DFT results

reaction Ru(tmm)(CO)3* + O* → Ru(tmm)(CO)2* + CO2* on Ru(10-15), tmm: trimethylenemethane / harmonic transition-state theory on r2SCAN+rVV10//rev-vdW-DF2 (remark: the same calculation in rev-vdW-DF2 missed its lab check on barriers; the path may rise further; only an estimate, as no saddle converged) / log10 of the forward rate coefficient in s⁻¹ per surface site at 200 °C, for unit coverages of the reactants 0.2 / log10 of the forward rate coefficient in s⁻¹ per surface site at 300 °C, for unit coverages of the reactants 2.5 / log10 of the forward rate coefficient in s⁻¹ per surface site at 400 °C, for unit coverages of the reactants 4.1 / base-10 logarithm of the per-site reverse rate constant in s⁻¹ at 300 °C and unit coverages 1.6
bond scission of adsorbed MoOF that gives MoF* and O* on molybdenum (321) / harmonic transition-state theory on rev-vdW-DF2 (remark: this method missed its lab check on barriers) / lg(k_fwd/s⁻¹) at 200 °C 7.6 / lg(k_fwd/s⁻¹) at 300 °C 8.6 / lg(k_fwd/s⁻¹) at 400 °C 9.4 / base-10 logarithm of the per-site reverse rate constant in s⁻¹ at 300 °C and unit coverages 7.0